| crystal | space group | system | theory | electron band mass [m_0] |
|---|---|---|---|---|
| ordered LiTa0.5Nb0.5O3 | C2, No. 5 | -1% uniaxial strain along [001] | PBEsol | 1.54 |